Calculated properties

We ran r2SCAN+rVV10 on Al_5/ML-MoS<sub>2</sub> (ML = monolayer) (lowest flat-lying form) and found that its d<sub>min</sub>(Al-Al) in the cluster is 2.59 angstrom, its minimum distance to surface S atoms is 2.36 angstrom, its net Bader charge of the cluster is 1.79 e, its net Hirshfeld spin moment of the cluster is 0.2 μB and its cluster/support interaction energy with the isolated cluster kept at its adsorbed geometry (positive for attraction) is 2.16 eV.
When Al cluster with 5 atoms on Ag(111) (lowest flat-lying form) is calculated with r2SCAN+rVV10, the d<sub>min</sub>(Al-Al) in the cluster is 2.65 angstrom, the minimum distance to surface Ag atoms is 2.61 angstrom, the net Bader charge of the cluster is 2.37 e, the net Hirshfeld spin moment of the cluster is 0.0 μB and the cluster/support interaction energy with the isolated cluster kept at its adsorbed geometry (positive for attraction) is 7.83 eV.